Computed values

In6N5P [P3m1], Sn substituting for In (site 1 of 6), 16.7% Sn by GGA-PBEsol => unit-cell edge length a 3.611 Å, c-axis length 18.10 Å, avg. dopant–NN distance 2.151 Å, change in average atomic volume 0.914 %
TiSiC2 [R3m] by GGA-PBE => unit-cell edge length a 3.191 Å, c-axis length 16.10 Å
MgTiAgTl [F-43m] by GGA-PBE => unit-cell edge length a 6.803 Å, volumetric mass density 8.111 g/cm3, mean nearest-neighbour (NN) spacing 2.946 Å, shortest interatomic distance d_min 2.946 Å
ordered Ga₀.₆Al₀.₄As [Cm], point defect Si_As (site 4 of 5), substitution level 1/15 by GGA-PBE => unit-cell edge length a 7.051 Å, unit cell dimension b 4.075 Å, c-axis length 16.72 Å, average distance from the impurity site to the 4 nearest atoms 2.435 Å, change in average atomic volume -0.124 %